monoclinic CrKO$_{7}$V$_{2}$ (P2/c) by r²SCAN+U shifted to the HSE06 gap => refractive index in the long-wavelength limit 2.15, electronic part of the relative permittivity (ε$_{el}$) 4.61, refractive index at 589 nm 2.23, long-wavelength birefringence 0.188, birefringence at a wavelength of 589 nm 0.218, Abbe number 18
hexagonal AgInZr (P6$_{3}$/mmc) by r2SCAN => electric field gradient (EFG) V$_{zz}$ at indium nuclei 12.3 ×10²¹ V/m², In-site field-gradient asymmetry parameter 0.00, magnitude of C$_{Q}$(In) 230 MHz, highest ν$_{NQR}$(In) 38.3 MHz
hexagonal Co$_{3}$SiV$_{2}$ (P6$_{3}$/mmc) by r2SCAN => imaginary part of the interband dielectric function at 3 eV 21, imaginary part of the interband dielectric function at 5 eV 8.6
weberite-type Ag$_{2}$CrF$_{7}$Ni by r²SCAN+U => bulk modulus divided by modulus of rigidity 2.92, longitudinal sound velocity v$_{L}$ 4.91 km/s, sound velocity v$_{T}$ (shear mode) 2.38 km/s, mean sound velocity v$_{m}$ 2.67 km/s, Debye temperature θ$_{D}$ 338 K, minimum lattice thermal conductivity κ$_{min}$ 0.97 W/(m K)
orthorhombic GeMg$_{2}$Rh$_{5}$ (Pbam) by r2SCAN => ratio of absorption cross-section to particle volume for a small sphere suspended in water at wavelengths of 400 to 700 nm 15 μm²/μm³, ratio of absorption cross-section to particle volume for a small sphere suspended in water at wavelengths of 700 to 1350 nm 3.8 μm²/μm³
triclinic C$_{8}$H$_{8}$Cu$_{3}$Na$_{2}$O$_{16}$ (P$\bar{1}$) by r²SCAN+rVV10 shifted to the HSE06 gap => refractive index in the long-wavelength limit 1.60, electronic part of the relative permittivity (ε$_{el}$) 2.57, refractive index at 589 nm 1.63, long-wavelength birefringence 0.054, birefringence at a wavelength of 589 nm 0.057, Abbe number 28
tetragonal Au$_{4}$Ca$_{5}$Pt (P4/mmm) by r2SCAN => CIELAB lightness 78, CIELAB red-green coordinate a* 1, CIELAB b* (+ yellow, − blue) 3, CIELAB chroma C* 3
orthorhombic BiMgO$_{4}$Zn (Imma) by HSE06 => theoretical min. direct gap 1.01 eV, theoretical SOC-corrected band gap 0.77 eV
orthorhombic Cu$_{2}$Te$_{2}$Y$_{5}$ (Cmce) by r²SCAN+rVV10 => atomic volume 25.7 Å^3/atom
tetragonal Al$_{3}$CoIr$_{2}$ (P4/mmm) by r2SCAN => closest Co–Al contact distance 2.48 Å, closest Ir–Al contact distance 2.58 Å
triclinic C$_{32}$H$_{20}$CrF$_{10}$O$_{4}$P$_{2}$ (P$\bar{1}$) by r²SCAN+rVV10 => formation energy -0.43 eV per atom
zero-dimensional perovskite Cs4PbBr6 (R-3c) by r²SCAN+rVV10 => average Bader volume per Cs atom 39.1 Å^3, average Bader volume per Pb atom 24.7 Å^3, average Bader volume per Br atom 42.9 Å^3